First-principles data

[HSE06 hybrid DFT] BeZnP4 (space group No. 14): calculated Eg (direct) = 1.86 eV
[r2SCAN meta-GGA] KInB2N2 (space group No. 164): formation enthalpy = -0.98 eV per atom
[r2SCAN meta-GGA] BaTi4O3N3 (space group No. 139): calculated density = 5.42 g/cm3, formation energy ΔEcp relative to the most competing phases = 65 meV per atom, atomisation energy per atom = 6.50 eV per atom, N(EF) = 0.38 per eV per atom
[RPA, on RPBE's structures] γ-CuTi-type TiAg, (001) facet, sites: 2: adsorption energy of CO in the random phase approximation = -0.01 eV
[r2SCAN+rVV10] Pb3BiTe4 (space group No. 221) (remark: the magnetic order is undecided): magnetic moment per atom = 0.00 μB/atom
[HSE06 hybrid DFT] Mg3HfSn4I18 (space group No. 5): average volume per atom = 45.0 Å³/atom
[r2SCAN meta-GGA] RbNbB2O6 (space group No. 33), (100) facet: surface energy γ = 0.35 J/m2
[r2SCAN+U] V3(PO4)2 (space group No. 166): magnetic moment per atom = 0.00 μB/atom
[r2SCAN meta-GGA] CuZn2GaS4 (space group No. 121): bulk modulus B = 82 GPa
[HSE06 hybrid DFT] SrSi4O9 (space group No. 5): average volume per atom = 14.5 Å³/atom
[r2SCAN+rVV10] Cu3Sb (space group P63/mmc), (21-30) surface: surface energy γ = 0.96 J/m2
[r2SCAN meta-GGA] Ba3Sc2Te2O12 (space group Pn-3m): bulk modulus B = 148 GPa
[BEEF-vdW, on RPBE's structures] Ag4ScSn3Te8 (space group R-3m), (01-12) surface, slab: large: H adsorption energy (BEEF-vdW) = 0.37 eV
[r2SCAN meta-GGA] AlSF (space group No. 131), (102) facet: surface energy γ = 0.84 J/m2
[r2SCAN+rVV10] Ac2CoSi (space group No. 187): average volume per atom = 29.8 Å³/atom
[DD-r2SCANH with spin-orbit coupling] U2V2O11 (space group No. 14): minimum direct energy gap less the fundamental gap with the dielectric-dependent hybrid DD-r²SCANH = 0.07 eV
[HSE06 hybrid DFT] P4O6 (space group No. 11): calculated Eg (direct) = 4.73 eV
[r2SCAN+rVV10] SbP6 (space group C2/m): G-modulus = 19 GPa, Young's modulus (Y) = 48 GPa
[G₀W₀@r2SCAN (with r2SCAN's spin-orbit coupling added)] Be3B7N7Te3 (space group No. 147): calculated lowest direct G₀W₀ quasiparticle gap including SOC = 3.33 eV, calculated energy difference between the lowest direct and fundamental quasiparticle gaps (G₀W₀ including spin–orbit coupling) = 0.38 eV
[r2SCAN meta-GGA] ordered ZrGe0.75Si0.25 (space group No. 25): formation enthalpy = -0.89 eV per atom
[r2SCAN+rVV10] In3AsSe3 (space group No. 6), (111) facet: surface energy γ = 0.45 J/m2
[r2SCAN+rVV10] ZnIn2SiP4 (space group No. 121): formation enthalpy = -0.34 eV per atom
[a search for other structures (r2SCAN+rVV10, from learned potentials' guesses)] CrB-type ThCo: energy of the lowest competing structure found in a search relative to this crystal = 35 meV per atom
[DFT (PBEsol)] Ti2AuC (space group No. 194): average volume per atom = 13.5 Å³/atom